compound & symmetry & system & experiment & theory & remark & result \\
\hline
NiAg$_2$Al$_3$ & P3m1, No. 156 & - & - & r2SCAN & - & theoretical density 6.472 g/cm³; mean nearest-neighbour (NN) spacing 2.643 Å; length of lattice vector a 2.853 Å; unit-cell parameter c 12.93 Å; Al-site bond distance averaged over the first neighbor shell 2.776 Å \\
InSn$_2$TaO$_6$ & Fm$\bar{3}$m, No. 225 & - & - & r2SCAN & - & theoretical density 7.615 g/cm³; mean nearest-neighbour (NN) spacing 2.173 Å; length of lattice vector a 8.187 Å; average distance from the In site to its 6 nearest neighbors 2.119 Å \\
BaPb$_5$O$_6$ & C2/m, No. 12 & - & - & HSE06 & - & theoretical density 9.122 g/cm³; mean nearest-neighbour (NN) spacing 2.338 Å; length of lattice vector a 6.618 Å; b lattice parameter 11.16 Å; unit-cell parameter c 6.487 Å; interaxial angle β in the conventional cell 105.2 deg \\
Mg2Y3Sn & P-3m1 & - & - & r2SCAN & - & theoretical density 4.497 g/cm³; mean nearest-neighbour (NN) spacing 3.186 Å; length of lattice vector a 5.320 Å; unit-cell parameter c 6.540 Å; average distance from the Sn site to its 8 nearest neighbors 3.248 Å \\
Re$_4$Fe$_2$PtCo$_3$ & P4mm, No. 99 & - & - & PBEsol & doubtful & theoretical density 16.22 g/cm³; mean nearest-neighbour (NN) spacing 2.517 Å; length of lattice vector a 3.052 Å; unit-cell parameter c 13.50 Å; Co-site bond distance averaged over the first neighbor shell 2.671 Å \\
Sn3Se2Te4 & P-3m1 & - & - & rVV10 & - & theoretical density 6.213 g/cm³; mean nearest-neighbour (NN) spacing 3.027 Å; length of lattice vector a 4.322 Å; unit-cell parameter c 16.93 Å; average distance from the Sn site to its 6 nearest neighbors 3.035 Å \\
Cr7Sn & Pm-3 & - & - & r2SCAN & - & theoretical density 7.937 g/cm³; mean nearest-neighbour (NN) spacing 2.153 Å; length of lattice vector a 4.657 Å; average distance from the Sn site to its 12 nearest neighbors 2.680 Å \\
CsCl-type PdAl & - & (001) biaxial strain, ε = +0.8% & unstrained PdAl (cubic, Pm-3m): density 7.812 g/cm³ (phase stable above 1128 K, X-ray) & r2SCAN & doubtful: the k-mesh, or the interpolation on it, may be too coarse & theoretical density 7.775 g/cm³; mean nearest-neighbour (NN) spacing 2.645 Å; min. Al–1NN distance 2.645 Å; longest Al–X distance (X = first-shell neighbor) 2.645 Å; strain component in the direction normal to (001) -1.324 % \\
BaSrGa2 & C2 & - & - & r2SCAN & - & theoretical density 4.098 g/cm³; mean nearest-neighbour (NN) spacing 2.976 Å; length of lattice vector a 8.830 Å; b lattice parameter 15.18 Å; unit-cell parameter c 9.086 Å; interaxial angle β in the conventional cell 104.1 deg \\
Hf$_6$ScGaN & P3m1, No. 156 & - & - & r2SCAN & - & theoretical density 11.40 g/cm³; mean nearest-neighbour (NN) spacing 2.423 Å; length of lattice vector a 6.318 Å; unit-cell parameter c 5.052 Å; average distance from the Sc site to its 12 nearest neighbors 3.138 Å \\
ordered InAs$_{0.5}$P$_{0.5}$ & P4/mmm, No. 123 & - & - & r2SCAN & - & theoretical density 6.352 g/cm³; mean nearest-neighbour (NN) spacing 2.794 Å \\
mercury selenide & R3m, No. 160 & - & HgSe (F-43m): density 8.26 g/cm³ (298 K) & r2SCAN & - & theoretical density 7.811 g/cm³; mean nearest-neighbour (NN) spacing 2.681 Å; length of lattice vector a 4.379 Å; unit-cell parameter c 32.21 Å; average distance from the Hg site to its 4 nearest neighbors 2.682 Å \\
ZnNi$_3$ & I4/mmm, No. 139 & - & - & PBEsol & - & theoretical density 9.217 g/cm³; mean nearest-neighbour (NN) spacing 2.477 Å; length of lattice vector a 3.547 Å; unit-cell parameter c 6.916 Å; average distance from the Zn site to its 12 nearest neighbors 2.487 Å \\
CrPt & Pmma, No. 51 & - & - & r2SCAN & not the ground state; doubtful & theoretical density 15.49 g/cm³; mean nearest-neighbour (NN) spacing 2.598 Å; length of lattice vector a 4.242 Å; b lattice parameter 2.639 Å; unit-cell parameter c 4.732 Å; average distance from the Cr site to its 12 nearest neighbors 2.647 Å \\
AuBSe$_2$ & I$\bar{4}$2d, No. 122 & - & - & HSE06 & - & theoretical density 8.061 g/cm³; mean nearest-neighbour (NN) spacing 2.215 Å; length of lattice vector a 5.616 Å; unit-cell parameter c 9.554 Å; average distance from the Au site to its 4 nearest neighbors 2.596 Å \\
MnCuNi$_2$Al$_4$ & P4/mmm, No. 123 & - & - & PBEsol & - & theoretical density 5.811 g/cm³; mean nearest-neighbour (NN) spacing 2.498 Å; length of lattice vector a 3.996 Å; unit-cell parameter c 6.152 Å; average distance from the Cu site to its 8 nearest neighbors 2.570 Å \\
Mn2Au5 & C2/m & spins alternating (010) planes & - & r2SCAN & - & theoretical density 15.28 g/cm³; mean nearest-neighbour (NN) spacing 2.821 Å \\
BaAg$_2$SnSe$_2$Te$_2$ & Fmm2, No. 42 & - & - & HSE06 & - & theoretical density 5.829 g/cm³; mean nearest-neighbour (NN) spacing 2.766 Å; length of lattice vector a 10.41 Å; b lattice parameter 10.96 Å; unit-cell parameter c 8.831 Å; average distance from the Sn site to its 4 nearest neighbors 2.634 Å \\
ordered Cd$_{0.5}$Mg$_{0.5}$O & I$\bar{4}$2d, No. 122 & - & - & r2SCAN & - & theoretical density 5.041 g/cm³; mean nearest-neighbour (NN) spacing 2.028 Å; length of lattice vector a 4.866 Å; unit-cell parameter c 9.388 Å; average distance from the Mg site to its 4 nearest neighbors 1.967 Å \\
Bi$_4$S$_3$ & R$\bar{3}$m, No. 166 & - & Bi4S3 (ikunolite, R-3m): density 7.97 g/cm³ (natural mineral, about 8% of S replaced by Se, X-ray cell) & r²SCAN+D3(BJ) & - & theoretical density 7.727 g/cm³; mean nearest-neighbour (NN) spacing 2.854 Å; length of lattice vector a 4.161 Å; unit-cell parameter c 80.17 Å; S-site bond distance averaged over the first neighbor shell 2.873 Å \\
ZrWCr$_4$ & Pmma, No. 51 & - & - & PBEsol & - & theoretical density 9.826 g/cm³; mean nearest-neighbour (NN) spacing 2.537 Å; length of lattice vector a 4.845 Å; b lattice parameter 4.889 Å; unit-cell parameter c 6.892 Å; average distance from the Zr site to its 16 nearest neighbors 2.906 Å \\
Nb$_6$Au$_7$ & R$\bar{3}$m, No. 166 & - & - & r2SCAN & - & theoretical density 13.84 g/cm³; mean nearest-neighbour (NN) spacing 2.708 Å; length of lattice vector a 5.350 Å; unit-cell parameter c 28.12 Å; Au-site bond distance averaged over the first neighbor shell 2.876 Å \\
In$_4$Al$_3$NSb$_6$ & R3m, No. 160 & - & - & r2SCAN & - & theoretical density 5.111 g/cm³; mean nearest-neighbour (NN) spacing 2.606 Å; length of lattice vector a 4.376 Å; unit-cell parameter c 75.51 Å; average distance from the Sb site to its 4 nearest neighbors 2.731 Å \\
Cu$_5$Ir & Cmmm, No. 65 & - & - & PBEsol & - & theoretical density 11.87 g/cm³; mean nearest-neighbour (NN) spacing 2.516 Å; length of lattice vector a 3.696 Å; b lattice parameter 10.61 Å; unit-cell parameter c 3.638 Å; average distance from the Cu site to its 8 nearest neighbors 2.543 Å \\